Computed values

compound; symmetry; system; functional; remark; result
Cu1 Fe1 La2 O6; R-3; (11-20)-oriented surface; r²SCAN; -; surface energy 1.04 J/m²
NaNbSiO5; Pna21; -; HSE06; -; calculated least direct gap 5.17 eV
Mg1 Mo1 O4; R-3c; -; r²SCAN; -; "density 3.41 g/cm³; energy above competing phases 17 meV/atom; cohesive energy 5.59 eV/atom"
LaHfTaO6; Pna21; -; r²SCAN; -; magnetic moment 0.00 μB per atom
Al1 C2 Li1 N4; P42/nnm; -; B3LYP; -; magnetic moment 0.00 μB per atom
CsGeBi; P21/c; no spin; r²SCAN; -; "density 5.10 g/cm³; cohesive energy 2.57 eV/atom"
Ce1 N1; P63mc; -; HSE06; -; calculated least direct gap 1.35 eV
FeB-type ZrGe; -; (2 1 0)-oriented surface; r²SCAN; -; surface energy 1.21 J/m²
Br6 I8 Pt7; P1; -; HSE06; -; calculated least direct gap 0.40 eV
Mg3 N8 Nb1 Zr4; R-3m; -; r²SCAN; -; magnetic moment 0.00 μB per atom
K1 La1 O12 Sn2 Te2; P312; -; r²SCAN; -; formation energy -1.88 eV per atom
Li12MgZn12In4Ge16; I-43m; -; PBEsol; -; "shear modulus 19 GPa; Young's modulus 52 GPa"
O6 Po1 Ti2; Pbcn; gap: HSE06, wavelength: 589, thickness: 500; an independent-particle absorption spectrum (r2SCAN, shifted to HSE06's gap); -; "calculated height of the onset of absorption above the band gap 0.16 eV; refractive index at 589 nm 2.61; birefringence at 589 nm 0.156"
Ag2 La2 O10 Ti3; I4/mmm; -; HSE06; -; "calculated least direct gap 3.73 eV; calculated band gap with spin-orbit coupling 3.32 eV"
B8 C3 Mo1 Nb6; P-3m1; -; r²SCAN; -; "shear modulus 196 GPa; Young's modulus 484 GPa"
B2 Mn1 O6 Zr1; R-3; temperature: 300; r2SCAN+U; without scattering by spins; "lattice thermal conductivity in its best direction at 300 K by the Boltzmann equation in r2SCAN+U 7.32 W/(m K); mean lattice thermal conductivity with one isotope of each element at 300 K by the Boltzmann equation in r2SCAN+U 6.87 W/(m K); lattice thermal conductivity along a at 300 K by the Boltzmann equation in r2SCAN+U 7.32 W/(m K); lattice thermal conductivity along b at 300 K by the Boltzmann equation in r2SCAN+U 7.32 W/(m K); lattice thermal conductivity along c at 300 K by the Boltzmann equation in r2SCAN+U 5.52 W/(m K)"